{"formula": "Ti₂W₂VN₅", "sg": "I4mm", "xc": "DFT (PBEsol)", "DOS within ~0.2 eV of EF [states/eV per atom]": 0.483}
{"formula": "TiMo₃N₄", "sg": "P-3m1", "xc": "DFT-LDA", "DOS within ~0.2 eV of EF [states/eV per atom]": 0.404}
{"formula": "NbWS₃Se", "sg": "P3m1", "xc": "DFT (r2SCAN)", "DOS within ~0.2 eV of EF [states/eV per atom]": 0.448}
{"formula": "TiCrAlC", "sg": "P-3m1", "case": "+2% isotropic strain within the (0001) plane", "xc": "DFT (PBEsol)", "DOS within ~0.2 eV of EF [states/eV per atom]": 0.473}